## interstitial C at the Σ7 (321)[-111] symmetric tilt grain boundary in CsCl-type NiAl, 1.09 solute atoms/nm²
r2SCAN + Landauer transport results
remark: this method missed its lab check on pure metals' clean boundaries; may not be converged
ΔγGB (specific resistance change from the clean GB): 0.147 fΩ m²
specific resistance: 0.886 fΩ m²
mean reflection coefficient for electrons: 48.1 %
conductance per area from the Landauer formula: 0.5421 ×10¹⁵ S/m²

## Mg solute at the Ir Σ5(210)[001] STGB (fcc), replacing Ir, 6.05 solute atoms per nm²
PBEsol+SOC + Landauer transport results
remark: the same calculation in r2SCAN missed its lab check on pure metals' clean boundaries; may not be converged
ΔγGB (specific resistance change from the clean GB): 0.489 fΩ m²
specific resistance: 0.985 fΩ m²
mean reflection coefficient for electrons: 65.8 %
conductance per area from the Landauer formula: 0.6684 ×10¹⁵ S/m²

## Mn solute at the Σ9 (221)[1-10] STGB in fcc Cu, replacing Cu, 5.21 solute atoms per nm²
r2SCAN + Landauer transport results
remark: this method missed its lab check on pure metals' clean boundaries; what a magnetic solute adds depends strongly on the functional; may not be converged
ΔγGB (specific resistance change from the clean GB): 0.094 fΩ m²
specific resistance: 0.344 fΩ m²
mean reflection coefficient for electrons: 28.2 %
conductance per area from the Landauer formula: 0.8191 ×10¹⁵ S/m²

## Al at the Σ5 (001) twist grain boundary in bcc Mo, substituting for Mo, 1.01 solute atoms per nm²
LAK + Landauer transport results
remark: the same calculation in r2SCAN missed its lab check on pure metals' clean boundaries; may not be converged
ΔγGB (specific resistance change from the clean GB): 0.050 fΩ m²
specific resistance: 1.23 fΩ m²
mean reflection coefficient for electrons: 59.6 %
conductance per area from the Landauer formula: 0.4828 ×10¹⁵ S/m²

## C at the Σ9 (221)[1-10] symmetric tilt grain boundary in fcc Rh, interstitial, 1.15 solute atoms per nm²
r2SCAN + Landauer transport results
remark: this method missed its lab check on pure metals' clean boundaries; may not be converged
ΔγGB (specific resistance change from the clean GB): 0.028 fΩ m²
specific resistance: 0.432 fΩ m²
mean reflection coefficient for electrons: 49.4 %
conductance per area from the Landauer formula: 1.143 ×10¹⁵ S/m²

## Si at the (20-21)[1-210] symmetric tilt grain boundary in hcp Ru, replacing Ru, 4.18 solute atoms per nm²
PBEsol + Landauer transport results
remark: the same calculation in r2SCAN missed its lab check on pure metals' clean boundaries; may not be converged
ΔγGB (specific resistance change from the clean GB): 0.216 fΩ m²
specific resistance: 0.688 fΩ m²
mean reflection coefficient for electrons: 50.7 %
conductance per area from the Landauer formula: 0.7367 ×10¹⁵ S/m²

## interstitial C at the Σ7 (321)[-111] symmetric tilt grain boundary in CsCl-type RuAl, 1.0 solute atoms per nm²
LAK + Landauer transport results
remark: the same calculation in r2SCAN missed its lab check on pure metals' clean boundaries; may not be converged
ΔγGB (specific resistance change from the clean GB): -0.13 fΩ m²
specific resistance: 1.05 fΩ m²
mean reflection coefficient for electrons: 58.8 %
conductance per area from the Landauer formula: 0.5623 ×10¹⁵ S/m²

## L12 Al3Sc Σ5 (310)[001] symmetric tilt boundary with S replacing Al, 0.95 solute atoms/nm²
r2SCAN + Landauer transport results
remark: this method missed its lab check on pure metals' clean boundaries; may not be converged
ΔγGB (specific resistance change from the clean GB): 0.33 fΩ m²
specific resistance: 2.12 fΩ m²
mean reflection coefficient for electrons: 55.1 %
conductance per area from the Landauer formula: 0.2600 ×10¹⁵ S/m²